DFT results

H-terminated Si(110) (apart from the reaction site), band of the antisymmetric C-H stretch of CH3 bonded to Si (2 modes per cell) at the reacting site after the step SiH3CH3(g) → SiH2CH3* + H* (at two bonded surface atoms (bare Si and bare Si)), cell covering 1.3 square nanometres / DFT (PBEsol) (remark: the product may have lower forms) / average length of the stretching bonds 1.103 Å
amorphous multicomponent oxide with In, Ga and Zn cations in a mole ratio of 3:1:2, O atom (neighbours Ga at 1.88 Å (which has 4 O), Zn at 1.94 Å (4 O), In at 2.13 Å (5 O), In at 2.39 Å (6 O)), melt-quench model no. 5, without defects / r2SCAN ΔSCF (remark: not checked against measurements; a learned potential made the glass) / O 1s core-level binding energy shift relative to the O average in the defect-free film 0.18 eV
Ru(0001) with no preadsorbed species, band of the Hf-Cl stretch of Cl bonded to Hf (one mode per cell) at the reacting site after the step HfCl4 → HfCl3* + Cl*, cell covering 1.0 square nanometres / rev-vdW-DF2 (remark: not checked against measurements; the product may have lower forms) / IR intensity per cell with the field normal to the surface 19 km/mol
freestanding (100)-oriented antipolar Pbca ZrO2 thin film with a thickness of 6 cation layers, 1 adsorbed H2O per face per 27 Å² surface unit cell, indices based on a 10.1 × 5.3 × 5.1 Å unit cell / r2SCAN+rVV10 (remark: not checked against measurements) / effective coordination number in cation layer 1 from the surface, averaged over both faces 6.0 / effective coordination number in cation layer 2 from the surface, averaged over both faces 6.8 / effective coordination number in cation layer 3 from the surface, averaged over both faces 6.9
CH3NCH2 on the Al-terminated (100) surface of RuAl / r2SCAN+rVV10//rev-vdW-DF2 (remark: the same calculation in rev-vdW-DF2 missed its lab check) / ΔE_ads (negative for stable adsorption) -1.56 eV / reaction energy to form it from the gases CH4, NH3 and H2 1.93 eV
gaseous Co(tBu-dad), name: (1,4-di-tert-butyl-1,4-diazabutadiene)cobalt / r2SCAN-D4//ωB97X-D3(BJ) (remark: not checked against measurements; a ground state's spin is unsure; not a one-electron transition, so may not be a spectrum's first strong band) / vertical electron affinity (VEA) 0.77 eV
gas-phase reaction RuOF4 → RuOF3 + F / rev-vdW-DF2//PBE0-D3(BJ) (remark: not checked against measurements) / enthalpy change for the reaction at 298 K 356.8 kJ mol⁻¹
Mn at the Σ5 (210)[001] symmetric tilt grain boundary in fcc Cu, substituting for Cu 2.6 Å from the boundary plane, one solute atom per 0.86 nm² / r2SCAN meta-GGA (remark: this method missed its lab check) / segregation energy relative to a substitutional site in bulk Cu (negative = favorable segregation) -0.05 eV
aqueous conversion of [In(C3H6NO2)(H2O)4]²⁺ (octahedral, singlet, ligand bound by 1 amine N and 1 carboxyl O) to [In(C3H7NO2)(OH)(H2O)4]²⁺ (octahedral, singlet, ligand bound by 1 carboxyl O, protonated at amine N), balanced by liquid water; ligand, in any protonation state: L-alaninate / ωB97M-V/SMD//B3LYP-D4 with 12 explicit outer waters and a learned potential's vibrations (remark: not checked against measurements; unsure by about 10 kJ/mol) / ΔG° at 25 °C 6.0 kJ mol⁻¹
HfO2 with an interfacial layer of SiO2 on Si0.75Ge0.25(001) strained to match silicon, Si atom (bonded to 4 O at 1.60 to 1.63 Å; 2.5 Å into the amorphous SiO2 from the SiO2/HfO2 interface nearest the channel's upper face) in a stack / PBEsol ΔSCF on HSE06 geometries (remark: atoms' shifts narrowly missed their lab check; one small model of the interface; the alloy is an ordered stand-in; the frozen core made Si's shifts 12% too large in test molecules; includes this model's interface dipole) / Si 2p XPS peak shift toward higher binding energy from the average position inside the Si0.75Ge0.25 3.31 eV / Si 2p BE shift due to initial-state effects, relative to the average BE inside the Si0.75Ge0.25 1.22 eV / ΔBE(Si 2p) from final-state screening (vs. Si0.75Ge0.25 interior average) 2.09 eV
Pt_4/GaN(10-10) (clean surface), lowest in energy among the flat-lying isomers / r2SCAN+rVV10 / shortest Pt-Pt internuclear distance in the cluster 2.53 Å / minimum distance to surface N atoms 2.00 Å / qB(cluster) -0.39 e / Hirshfeld net spin population N↑ − N↓ of the cluster 0.0 μ_B / binding energy of the cluster to the surface, relative to the free cluster in the same frozen geometry (positive if bound) 9.09 eV
hexacoordinate site on the (01-12) face of GaF3, reaction GaCl* + F* + SiCl4(g) → GaCl2* + SiFCl3(g) at a top Ga atom (originally bonded to 6 F), simulation cell with a 2.01 nm² cross-section parallel to the surface / rev-vdW-DF2//r2SCAN+rVV10 (remark: not checked against measurements; a state may be metastable) / reaction energy of the ligand's uptake -0.34 eV
wurtzite AlN with B on 4.17% of the cation sites and Gd on 4.17% of the cation sites, stress-free, one quasi-random Al44B2Gd2N48 cell, single domain / HSE06 hybrid DFT (remark: not checked against measurements) / piezoelectric stress constant e33 1.53 C m⁻² / piezoelectric stress constant e31 -0.58 C m⁻² / piezoelectric stress constant e15 -0.33 C m⁻² / piezoelectric modulus e31,f of a laterally clamped film -1.06 C m⁻²
MgO (magnesium oxide), B_{Mg}–F_{O} center, charge +1, Cs symmetry, atom: the defect's F, with 5 Mg as neighbours / r2SCAN meta-GGA / highest single-atom vibrational wavenumber with all other atoms frozen 364 cm⁻¹ / Einstein-oscillator wavenumber ν̃_E for one atom vibrating along its second-stiffest axis in an otherwise rigid lattice 287 cm⁻¹ / ν̃_E (softest axis, all other atoms fixed) 284 cm⁻¹
InGaZnO4 in the amorphous state, O atom (bonded to 3 In and 1 Ga; 3.30 Å from the defect) at interstitial H (charge +1; as a hydroxyl; nearest metals In at 2.5 Å, In at 2.7 Å, Ga at 2.7 Å, Ga at 2.9 Å and In at 3.1 Å) / r2SCAN meta-GGA (remark: such values missed their lab check; a learned potential made the glass) / ¹⁷O quadrupolar coupling constant C_Q 2.72 MHz / electric-field-gradient (EFG) asymmetry η 0.57
two-atom system of uncharged Rb and Ir in free space, lowest-energy electronic state found / scalar-relativistic r2SCAN / highest occupied one-electron energy level at an internuclear separation of 1.4 Å -5.34 eV / highest occupied one-electron energy level at an internuclear separation of 1.5 Å -5.21 eV / highest occupied one-electron energy level at an internuclear separation of 1.6 Å -4.62 eV / highest occupied one-electron energy level at an internuclear separation of 1.8 Å -3.74 eV / highest occupied one-electron energy level at an internuclear separation of 2 Å -3.86 eV / highest occupied one-electron energy level at an internuclear separation of 2.2 Å -4.17 eV
gas-phase reaction MnCp(CO)2(PH3) → MnCp(CO)(PH3) + CO / ωB97M-V//PBE0-D3(BJ) (remark: this method missed its lab check; unsure, as CCSD(T) disagrees) / bond dissociation energy at 298 K (as an enthalpy) 168.3 kJ mol⁻¹ / Gibbs free energy of reaction at 298 K and 1 bar 115 kJ mol⁻¹ / Gibbs free energy of reaction at 500 K and 1 bar 79 kJ mol⁻¹ / Gibbs free energy of reaction at 700 K and 1 bar 44 kJ mol⁻¹
Mo(CH3C(CH2)(CH3)N)((CH3)3CN)(N(CH3)2)2 adsorbed on Mo/N-terminated β-Mo2N(001) / r2SCAN+rVV10//rev-vdW-DF2 (remark: the same calculation in rev-vdW-DF2 missed its lab check) / formation energy relative to Mo(s), CH4(g), NH3(g) and H2(g) 6.08 eV
the gas-phase ion-pair formation e⁻ + HfCl2Br2 → HfCl2Br⁺ + Br⁻ + e⁻ / PBE0-D3(BJ)//ωB97X-D3(BJ) (remark: not checked against measurements) / 0 K thermochemical limit for the reaction 8.92 eV
an extra Sb atom in amorphous Si2N2O, charge +2, mean over cells' lowest sites / r2SCAN meta-GGA (remark: a learned potential made the glass; the guest binds to a flaw of the glass in some cells) / atoms-in-molecules (AIM) charge on Sb 1.31 e / M_tot 1 μ_B
PTi2 (P-62m, No. 189), r2SCAN-optimized geometry / PBEsol + Boltzmann transport with a constant mean free path (remark: the same calculation in r2SCAN missed its lab check) / ordinary Hall coefficient for B ∥ a and ωcτ ≪ 1 at 295 K (RH < 0 for electrons) -2.93 ×10⁻¹⁰ m³/C / ordinary Hall resistivity per unit field ρH/B at 295 K for weak B along c (negative for electron-like conduction) -4.25 ×10⁻¹⁰ m³/C / low-field ordinary Hall constant at 295 K, averaged over field directions (positive if hole-like) -3.37 ×10⁻¹⁰ m³/C
2H-tungsten disulfide (P6_3/mmc, No. 194), C_{S}–N_{S} center, 2H polytype, at the measured lattice, charge -1, atom: W with 1 C at 2.03 Å, 1 N at 2.04 Å and 4 S at 2.38 to 2.39 Å, 2.0 Å from the defect / r2SCAN meta-GGA / net Bader charge on W in the ground state 1.59 e / defect-induced change in the Bader charge on tungsten 0.21 e
wet-etch reaction in which aqueous F⁻ breaks the Si-Si bond of silicon modeled as a Si(OH)3-SiH3 cluster, no further explicit waters, etchant at 1 mol/L, associative path / ωB97M-V/C-PCM//B3LYP-D4 (remark: this method missed its lab check; with so few waters the separated reactants lie too high, so the etchant seems too reactive) / relative free energy of the product complex (PC) at 25 °C, with the sum of the isolated reactants set to zero -127.7 kJ mol⁻¹
gaseous TaF5(NCMe), NCMe: acetonitrile / PBE0-D3(BJ) / electric dipole moment 8.39 D / HOMO level -10.80 eV / calculated HOMO/LUMO gap, ΔEH-L 9.13 eV / ZPE 152.9 kJ mol⁻¹ / standard molar entropy at 298 K 447 J/(mol K) / harmonic wavenumber of the strongest infrared band 645 cm⁻¹
β-Si3N4 (0001) with surface densities of 6.0 nm⁻² for NH2 and 6.0 nm⁻² for NH, Si atom (bonded to 4 F, and to N of the surface) of intact adsorbed SiF4, adsorbate coverage of 0.67 per nm² / PBEsol ΔSCF on r2SCAN+rVV10 geometries (remark: its lab check passed, but had no case like this) / Si 2p3/2 binding energy (referenced to the vacuum level of the adsorbate-free surface, calibrated to one measured line) 107.41 eV / Si 2p3/2 binding energy shift relative to the substrate peak 2.86 eV
gaseous GeMe3(OCH2CF3), name: trimethyl(2,2,2-trifluoroethoxy)germane / B2GP-PLYP-D3(BJ)//ωB97X-D3(BJ) (remark: not checked against measurements; the ion is at best metastable) / vertical detachment energy of the anion 1.37 eV
amorphous multicomponent oxide with In, Ga and Zn cations in a mole ratio of 4:2:3, O atom (neighbours Ga at 1.81 Å (which has 3 O), In at 2.05 Å (6 O), In at 2.11 Å (5 O); 2.64 Å from the defect) at an O vacancy (charge +1; the missing O was bonded to 1 In, 1 Ga and 1 Zn; nearest metals Ga at 1.7 Å, Zn at 1.9 Å, In at 2.1 Å, In at 3.2 Å and Ga at 3.3 Å) / LAK on r2SCAN geometries (remark: not checked against measurements; a learned potential made the glass; this form is never the stable one in HSE06) / Fermi contact coupling A_iso of ¹⁷O -43.2 MHz / ¹⁷O HFC tensor principal value of least magnitude -29.0 MHz / ¹⁷O hyperfine tensor eigenvalue of second-largest magnitude -29.7 MHz / oxygen-17 principal hyperfine parameter A of largest magnitude -71.0 MHz
polar o-phase ZrO2 (Pca2_1) doped with Ca on 3.12% of cation sites, with 1.56% of the O sites vacant for charge compensation and a further 1.56% vacant uncompensated, fully relaxed, one Zr31CaO62 SQS, uniform shift-across (SA) switching path through Pbcm, O passing through the cation planes / DFT (PBEsol) (remark: not checked against measurements) / polarisation switching barrier 130.4 meV per formula unit / energy of the switched state relative to the initial state, with the dopant sites unchanged 7.3 meV per formula unit / spontaneous polarisation along c, taken as half the switched charge 65.2 μC cm⁻²
Si(001) with an overlayer of SiO2 (model 3), regular Si-Si bond with added H (charge +1; 1.1 Å into the Si from the interface; nearest its centre are Si at 0.8 Å, H at 1.4 Å and Si at 1.8 Å) in a stack / PBEsol on HSE06 geometries (remark: atoms' shifts narrowly missed their lab check; one small model of the interface; the named bond stays whole, and another breaks) / defect-induced initial-state ΔEB(Si 2p) for one atom at a distance of 0.8 Å from the defect center 0.65 eV / defect-induced initial-state ΔEB(Si 2p) for one atom at a distance of 1.8 Å from the defect center 0.37 eV / defect-induced initial-state ΔEB(O 1s) for one atom at a distance of 2.1 Å from the defect center 2.29 eV / defect-induced initial-state ΔEB(O 1s) for one atom at a distance of 2.5 Å from the defect center 0.33 eV / defect-induced initial-state ΔEB(O 1s) for one atom at a distance of 2.6 Å from the defect center 0.60 eV / defect-induced initial-state ΔEB(O 1s) for one atom at a distance of 2.8 Å from the defect center 0.46 eV
interstitial O atom in the vicinity of the a-Al2O3/a-InGaZnO4 interface, 2.3 Å into the amorphous Al2O3 from interface 1, bonded to 1 Al + 1 In + 1 O at charge +1, bonded to 2 Al + 1 In at charge -2 / HSE06 hybrid DFT (remark: one site in one model) / total spin magnetisation in charge state +1 1 μ_B / distance from the O atom to its nearest bonded neighbour, O, charge state +1 1.304 Å / IAO-based partial atomic charge on O at total charge +1 -0.22 e / maximum Hirshfeld spin moment on a single atom (O), charge state +1 0.53 μ_B
alpha-quartz silica, N_{i} center, charge 0, C1 symmetry, local vibrational mode: the only one, mainly a stretch of O-N / r2SCAN meta-GGA (remark: its lab check passed, but had no case like this; may lie within the host's longitudinal optical band) / harmonic ¹⁴N → ¹⁵N isotope shift for the defect N atom -22.5 cm⁻¹ / harmonic wavenumber shift Δν for ¹⁸O-for-¹⁶O substitution at one oxygen atom 1.32 Å from the defect's nitrogen -32.8 cm⁻¹
MoOBr2 bound to the silicon-terminated (10-11) face of hexagonal-phase MoSi2 / rev-vdW-DF2 (remark: this method missed its lab check) / ΔE_ads (negative for stable adsorption) -4.46 eV / formation energy relative to Mo(s), HBr(g), H2O(g) and H2(g) -3.53 eV